DFT results

HSE06 run on ZnTiF₆ [C2/m] finished: theoretical E_gap = 6.67 eV